Calculations on Ca2AgZn3As4 [P-3m1] (element: Ca) with r²SCAN, initial state alone yield a mean initial-state E<sub>B</sub>(Ca 2p3/2) of 344.53 eV and a range of initial-state Ca 2p3/2 binding energies across sites of 0.38 eV.